DFT results

| compound | symmetry | case | method | remark | result |
|---|---|---|---|---|---|
| CaYIr$_2$Ga | Imm2, orthorhombic | - | DFT (LDA) | - | density of states within about 0.2 eV of the Fermi energy 0.540 states/eV per atom |
| CoNi$_2$ | - | film with its surfaces parallel to the (001) planes, thickness ≈ 10 Å, Si substituted for the outermost Ni | DFT-r2SCAN | - | density of states within about 0.2 eV of the Fermi energy 0.805 states/eV per atom; spin polarisation near the Fermi level -65.23 %; largest on-site spin moment 1.968 μ_B |
| La$_2$Rh$_2$In (100) surface | P4/mbm, tetragonal | 7.6 Å slab | HSE12 | - | density of states within about 0.2 eV of the Fermi energy 0.318 states/eV per atom |
| ThPt$_2$ (100) surface | I4/mmm, tetragonal | 8.3 Å slab | DFT-r2SCAN | - | density of states within about 0.2 eV of the Fermi energy 0.591 states/eV per atom |
| La5P4As | - | (001) film, about 11 Å thick ({110} on the underlying cubic axes), with Sc for the outermost La | DFT-PBEsol | - | density of states within about 0.2 eV of the Fermi energy 0.614 states/eV per atom |
| V$_5$S$_4$ | I4/m, tetragonal | - | r2SCAN+D3(BJ)-ATM | - | density of states within about 0.2 eV of the Fermi energy 0.593 states/eV per atom |
| IrRh$_2$In$_3$ | - | film with its surfaces parallel to the (010) planes, roughly 13 Å in thickness, a {110} face of the cubic parent, outermost indium substituted with gallium | DFT-HSE06 | - | density of states within about 0.2 eV of the Fermi energy 0.360 states/eV per atom |
| CoPtCuAl$_5$ | - | film with its surfaces parallel to the (110) planes, thickness ≈ 8 Å, Ti substituted for the outermost Al | DFT-PBEsol | - | density of states within about 0.2 eV of the Fermi energy 0.549 states/eV per atom |
| BaAg$_2$Sn$_2$ (100) surface | I4/mmm, tetragonal | 7.2 Å slab | DFT-PBEsol | - | density of states within about 0.2 eV of the Fermi energy 0.624 states/eV per atom |
| BaSrMgPd (11$\bar{2}$0) surface | R3m, rhombohedral | 4.6 Å slab | DFT-HSE06 | - | density of states within about 0.2 eV of the Fermi energy 0.443 states/eV per atom |
| Sc$_3$CoCu$_2$ (010) surface | Cmmm, orthorhombic | 13.4 Å slab | DFT-r2SCAN | - | density of states within about 0.2 eV of the Fermi energy 0.607 states/eV per atom; spin polarisation near the Fermi level 7.11 % |
| La$_2$PdGa$_{10}$ | - | film with its surfaces parallel to the (101) planes, thickness ≈ 13 Å, indices referred to the ordered cell, In substituted for the outermost Ga | DFT-PBEsol | - | density of states within about 0.2 eV of the Fermi energy 0.346 states/eV per atom |
| Pd$_2$AuZn (110) surface | Fm$\bar{3}$m, cubic | 4.4 Å slab | DFT-r2SCAN | - | density of states within about 0.2 eV of the Fermi energy 0.287 states/eV per atom |
| ScZr$_4$N$_5$ | - | film with its surfaces parallel to the (110) planes, roughly 10 Å in thickness, a {210} face of the cubic parent, outermost nitrogen substituted with oxygen | DFT-HSE06 | - | density of states within about 0.2 eV of the Fermi energy 0.339 states/eV per atom |
| MgPt$_2$Al (110) surface | P4/mmm, tetragonal | 6.1 Å slab | HSE12s+SOC | - | density of states within about 0.2 eV of the Fermi energy 0.376 states/eV per atom |
| Ti5Sb | Cmmm | - | DFT-PBEsol | - | density of states within about 0.2 eV of the Fermi energy 1.166 states/eV per atom; Hill shear modulus 52.01 GPa; Hill-averaged Young's modulus 136.8 GPa; Poisson's ratio (Hill) 0.315; polycrystalline longitudinal elastic wave velocity v$_l$ 5.742 km s⁻¹; polycrystalline transverse sound velocity 2.986 km s⁻¹ |
| YAu$_2$ (001) surface | I4/mmm, tetragonal | 13.4 Å slab | vdW-DF3-opt2 | - | density of states within about 0.2 eV of the Fermi energy 0.638 states/eV per atom |
| Zr$_2$Ti$_2$N$_3$ (001) surface | C2/m, monoclinic | 5.1 Å slab | r2SCAN+SOC | - | density of states within about 0.2 eV of the Fermi energy 0.828 states/eV per atom |
| PdCu$_4$Zn$_5$ | - | film with its surfaces parallel to the (110) planes, thickness ≈ 8 Å, Cd substituted for the outermost Zn | WC | doubtful | density of states within about 0.2 eV of the Fermi energy 0.373 states/eV per atom |
| Co$_7$Ga$_3$ | C2/m, monoclinic | - | DFT-PBEsol | - | density of states within about 0.2 eV of the Fermi energy 0.993 states/eV per atom; spin polarisation near the Fermi level -47.22 %; Hill shear modulus 66.36 GPa; Hill-averaged Young's modulus 179.8 GPa; largest on-site spin moment 1.670 μ_B; Poisson's ratio (Hill) 0.355 |
| Ba$_6$CaMg | - | film with its surfaces parallel to the (100) planes, approximately 10 Å in thickness, {110}-oriented with respect to the parent tetragonal axes | DFT-PBEsol | - | density of states within about 0.2 eV of the Fermi energy 1.699 states/eV per atom |
| HfCoAl2 | Cmcm | - | DFT-HSE06 | - | density of states within about 0.2 eV of the Fermi energy 0.353 states/eV per atom |
| YbFe2Ge2 | I4/mmm | - | DFT-r2SCAN | 4f moments left out | density of states within about 0.2 eV of the Fermi energy 0.475 states/eV per atom; spin polarisation near the Fermi level 23.58 %; largest on-site spin moment 2.203 μ_B |
| In$_2$AlSb$_3$ (100) surface | Pmmn, orthorhombic | 10.0 Å slab | DFT-r2SCAN | - | density of states within about 0.2 eV of the Fermi energy 0.325 states/eV per atom |